Computed values

compound  system  method  smallest-magnitude principal value of the ¹⁴N hyperfine tensor [MHz]  ¹⁴N principal hyperfine coupling constant (middle by magnitude) [MHz]  ¹⁴N hyperfine A-tensor eigenvalue with the largest absolute value [MHz]  core spin-polarisation contribution to the ¹⁴N Fermi contact term [MHz]
β-Si3N4  magnesium substituting for silicon (Mg_Si), charge -1, spin 1/2, about Cs symmetry, nucleus: N with 3 Si at 1.74 to 1.77 Å, 2.85 Å from the atom with the most spin, mean of 2 alike  HSE06  1.06  1.07  15.0  -4.49